[DFT-HSE06] AlGaP2O8 (C2) (remark: doubtful: it includes the strain energy of another functional's geometry): mixing energy relative to GaPO4 and AlPO4 in the C2221 structure = 0.240 meV/atom